First-principles data

Compound, Symmetry, Theory, D(EF) [per eV per atom]
Hf2Cu2Ga3, Cmcm, DFT (r2SCAN), 0.22
Mg2Pd3Cu, P4/mmm, DFT (r2SCAN), 0.29